First-principles data

At the PBEsol level, orthorhombic VSnS3Se (Ima2, No. 46) shows a minimum optical phonon frequency ω_min at the Γ point (imaginary modes negative) of 21.61 1/cm. At the MACE-MPA-0 (machine-learned potential) level, tetragonal MnRh5Ag2 (I4/mmm, No. 139) (remark: not the ground state) shows a minimum optical phonon frequency ω_min at the Γ point (imaginary modes negative) of 86.58 1/cm. At the PET-MAD-S 1.6 (machine-learned potential) level, trigonal sodium hexafluorostannate (P-31m, No. 162) shows a minimum optical phonon frequency ω_min at the Γ point (imaginary modes negative) of 57.89 1/cm. According to PBEsol, Ba2TiSnO6 (Fm-3m) (-2.25% biaxial strain in the (001) plane, other dimensions held) has a minimum optical phonon frequency ω_min at the Γ point (imaginary modes negative) of 100.4 1/cm, a mean high-frequency relative permittivity of 5.229, a mean long-wavelength refractive index of 2.287 and a Δn (ne − no) of -0.004.